DFT results

mBEEF predicts that C2N3Ta4V (P3m1, trigonal) has an average DOS within approximately ±0.2 eV of the Fermi level of 0.452 states/eV per atom.
DFT-PBEsol predicts that Al2AsGaIn2N4 (Imm2, orthorhombic) has an average DOS within approximately ±0.2 eV of the Fermi level of 0.054 states/eV per atom, a VRH shear modulus G of 62.52 GPa, a Young's modulus (Voigt–Reuss–Hill average) of 162.1 GPa, a Voigt-Reuss-Hill Poisson ratio ν_VRH of 0.296, a Vickers hardness (empirical model) of 9.440 GPa and a polycrystalline P-wave velocity of 6.176 km/s.
DFT (LDA) predicts that InSSbSe2 (P3m1, trigonal) (+4.5% shear strain between [11-20] and [1-100]) (remark: without LO-TO splitting) has a top zone-centre optical mode of 228 cm⁻¹.
DFT-HSE06 gives ilmenite lithium metaniobate (-0.5% biaxial strain in the (0001) plane) a calculated minimum direct energy gap of 5.513 eV. As measured, unstrained LiNbO3 (R3c) has a smallest direct gap of 3.9 eV (single crystal, 298 K, direct transition).
DFT-HSE06 predicts that AlInO7Si2 (C2, monoclinic) has a mass per unit volume of 4.388 g/cm³, an average nearest-neighbour interatomic distance of 1.690 Å, a unit-cell parameter a of 6.382 Å, a lattice parameter b of 8.188 Å, a lattice constant c of 4.604 Å and a conventional unit-cell parameter β of 102.8 deg.
DFT-r2SCAN gives SrPt2ZnGa (I-4m2) an intrinsic resistivity at 300 K of 14.7 micro-ohm cm.
rMS-RPBEl gives SiTi5 (R32, rhombohedral) a calculated band-gap energy of 0.00 eV.
DFT (LDA) predicts that B4Ca2NOZn4 (Cmmm, orthorhombic) (on the lattice of Ca2Co4B4ON) has an average DOS within approximately ±0.4 eV of the Fermi level of 0.223 states/eV per atom.
DFT (LDA) predicts that ClH2I3La2 (P3m1, trigonal) (on the lattice of Y2H2ClI3) has a calculated minimum direct energy gap of 2.641 eV.
DFT-HSE06 predicts that KSTeY (R3m, rhombohedral) has a calculated minimum direct energy gap of 2.988 eV.
MACE-MPA-0 (machine-learned potential) predicts that As2BaPd2Sr (P-3m1, trigonal) has a V/N of 25.2 Å^3/atom.
DD-r2SCANH gives LiI (P-3m1) (+1% uniaxial strain along [1-100], other dimensions held) a calculated band-gap energy of 6.67 eV. Experimentally, unstrained LiI (NaCl structure, Fm-3m) has a band gap of 6.1 eV.
MACE-MPA-0 (machine-learned potential) gives AgCa2Pd3 (R-3m, rhombohedral) (remark: without LO-TO splitting) a top zone-centre optical mode of 215 cm⁻¹.
r2SCAN+D3(BJ) predicts that La2InSbTe6 (Cm) has a formation energy per atom of -0.96 eV/atom.
LAK gives AlInPd2 (P4/mmm, tetragonal) a calculated band-gap energy of 0.00 eV.
PET-OMat-S (machine-learned potential) gives AlCo6P4 (P-6m2, hexagonal) a lowest zone-centre optic mode frequency (negative when imaginary) of 130.9 cm⁻¹.
DFT-PBEsol gives Cd4Cu4S7Se (P3m1, trigonal) a lowest zone-centre optic mode frequency (negative when imaginary) of 17.19 cm⁻¹.
DFT (LDA) predicts that S2Se4SnTi2 (P3m1, trigonal) has an average DOS within approximately ±0.2 eV of the Fermi level of 0.197 states/eV per atom.
DFT-HSE06 gives Mg3PbSeTe3 (Pmm2, orthorhombic) a formation energy per atom of -0.88 eV/atom.
DFT-r2SCAN predicts that Ge2TaTi3 (I4mm, tetragonal) has an average DOS within approximately ±0.2 eV of the Fermi level of 0.696 states/eV per atom.
HSE06@PBE gives LiBeAs (P4/nmm) (+3% biaxial strain in the (100) plane, other dimensions held) a calculated band-gap energy of 1.50 eV.
DFT-PBEsol predicts that STeZn2 (P3m1, trigonal) (+2% uniaxial strain along [11-20]) has a lowest zone-centre optic mode frequency (negative when imaginary) of 34.09 cm⁻¹.
MACE-MPA-0 (machine-learned potential) gives Ir2Mg3Rh (P4/mmm, tetragonal) (remark: without LO-TO splitting) a top zone-centre optical mode of 290 cm⁻¹.
DFT-r2SCAN gives Ag3FO4S (P-43m, cubic) (-3% uniaxial strain along [110], other dimensions held) a calculated band-gap energy of 1.19 eV.
TM gives ZrNi2Si2 (I4/mmm) (-1.2% biaxial strain in the (001) plane) an average DOS within approximately ±0.2 eV of the Fermi level of 0.640 states/eV per atom, an E(ε) − E(0) of 3.299 meV atom⁻¹ and an average in-plane stress (σ_xx + σ_yy)/2 (tensile > 0) of -3.054 GPa.
r2SCAN+D3(BJ) gives Br3ClV (Pmn2_1, orthorhombic) (at 2 GPa) a lowest zone-centre optic mode frequency (negative when imaginary) of -271.9 cm⁻¹.
DFT-HSE06 predicts that BGaInP3 (P3m1, trigonal) (+1% biaxial strain in the (0001) plane, other dimensions held) has a calculated minimum direct energy gap of 0.849 eV, an E(ε) − E(0) of 2.272 meV atom⁻¹ and an average in-plane stress (σ_xx + σ_yy)/2 (tensile > 0) of 1.939 GPa.
rVV10 predicts that Ge2BiSbSe5 (R3m) has a bulk modulus K of 36 GPa.
PET-OMAD-S (machine-learned potential) gives AlBInP3 (Pmn2_1, orthorhombic) (remark: without LO-TO splitting) a top zone-centre optical mode of 675 cm⁻¹.
DFT-PBEsol gives AuInY (P-62m, hexagonal) (on the lattice of YPdIn) a lowest zone-centre optic mode frequency (negative when imaginary) of 76.56 cm⁻¹.
DFT-r2SCAN predicts that RhCoAl2 (Fm-3m) has a bulk modulus K of 205 GPa.
rSCAN gives CSe2 (Pa-3) a calculated minimum direct energy gap of 2.990 eV.